BEEF-vdW run on BaPtNiAl5 (Imm2) finished: formation energy = -0.60 eV/atom
SevenNet-l3i5 (machine-learned potential) run on Fe₂Pt₃Pd₇ (C2/m) finished: formation energy = -0.09 eV/atom
PBEsol run on In₃AlGa₂P₃Sb₃ (P31m), P31m ordering, 33% unlike pairs finished: formation energy = -0.16 eV/atom
PET-OMat-S (machine-learned potential) run on LaNiRuSi₂ (P4/nmm) finished: formation energy = -0.80 eV/atom
PBEsol run on WIr₂Co (Amm2) finished: formation energy = -0.27 eV/atom
r2SCAN+D3(BJ) run on YSeCl (Pmmn) finished: formation energy = -2.42 eV/atom
PBEsol run on CoP₂ (Pa3̄) finished: formation energy = -0.43 eV/atom
r2SCAN run on MgZr₆Al (Amm2) finished: formation energy = -0.15 eV/atom
PET-OMat-S (machine-learned potential) run on La₂ScInN (P4/mmm) finished: formation energy = -0.91 eV/atom
BEEF-vdW run on TaZnAl₂ (P4/mmm) finished: formation energy = -0.15 eV/atom
vdW-DF-C09 run on Zr₄C₃O (R3̄m) (remark: doubtful: it includes the strain energy of another functional's geometry) finished: formation energy = -1.54 eV/atom
r2SCAN run on ordered CdS₀.₅Se₀.₅ (P4/mmm) finished: formation energy = -0.66 eV/atom
SCAN+rVV10 run on Pb2GeSiP4 (I-4) (remark: doubtful: it includes the strain energy of another functional's geometry) finished: formation energy = 0.05 eV/atom
r2SCAN run on MoAg₄ (I4/mmm) finished: formation energy = 0.26 eV/atom
PET-OMAD-S (machine-learned potential) run on ordered PbSe₀.₅Te₀.₅ (P3̄m1) finished: formation energy = -0.29 eV/atom
PBEsol run on Ba₃ScAl₂O₉ (P3̄m1) finished: formation energy = -2.71 eV/atom
SevenNet-l3i5 (machine-learned potential) run on Ca₂Ni₃Ga (R3̄m) finished: formation energy = -0.34 eV/atom
PBEsol run on Li2Se2AsPS2 (Pm) finished: formation energy = -0.62 eV/atom
r2SCAN run on Ti₃MoAl₈ (Cm) finished: formation energy = -0.42 eV/atom
SevenNet-0 (machine-learned potential) run on La₄Au₃Li (Pmm2) finished: formation energy = -0.60 eV/atom
HSE06 run on Rh₂Zn₃Pt₃ (C222) (remark: doubtful: it includes the strain energy of another functional's geometry) finished: formation energy = -0.39 eV/atom
PET-OMat-S (machine-learned potential) run on NbPt₂ (Fd3̄m) finished: formation energy = -0.31 eV/atom
r2SCAN+rVV10 run on Sn₃STe₂ (Cm) finished: formation energy = -0.34 eV/atom
r2SCAN run on V₅Ru (P4/mmm) finished: formation energy = -0.23 eV/atom